With rev-vdW-DF2, we obtain for the band of the bend of OH bonded to Si (the highest in wavenumber of 4 such; one mode per cell) at the reacting site before the step O-H* + SiMe3(NMe2) → O-SiMe2(NMe2)* + CH4 on OH-terminated amorphous SiO2 (4.1 OH nm⁻²) (1.5 nm² cell) (remark: such values missed their lab check in r2SCAN+rVV10; one small patch, and a learned potential made the glass) an ω_harm of 1143 cm^-1. With RPBE at r²SCAN's lattice, we obtain for a bismuth–carbon defect pair (Bi_{Si}–C_{i}) in diamond cubic silicon (charge +1, Cs symmetry, local vibrational mode: the highest of 3) a harmonic vibrational frequency (64-site supercell, single k-point) of 1010 cm^-1.